Simulation summary

With TASK, we obtain for Sb on Si's site near the interface of SiO2 on Si0.75Ge0.25(001) strained to Si (4-coordinated site (all O) in amorphous SiO2, 1.7 Å away from interface 1) (remark: one site in one model; shallow levels aren't counted; includes a wider rearrangement of the stack) a preferred charge state in the p-type limit (Fermi level at the Si0.75Ge0.25 VBM) of 0.00 e and a q(EF = E_CBM), Si0.75Ge0.25 of -1 e.